According to LAK on r²SCAN geometries, an O atom (bonded to 1 In and 2 Ga; 3.28 Å from the defect) at an O vacancy holding one H (charge +1; as H on metal; the missing O was bonded to 1 In, 1 Ga and 1 Zn; nearest metals In at 2.1 Å, Zn at 2.4 Å, Ga at 3.3 Å, In at 3.5 Å and Zn at 3.7 Å) in low-density a-InGaZnO4 (ρ = 5.24 g/cm³) (remark: such values missed their lab check; a learned potential made the glass; includes a lasting rearrangement of the glass) has a ¹⁷O NMR quadrupolar coupling parameter C_Q of 5.51 MHz.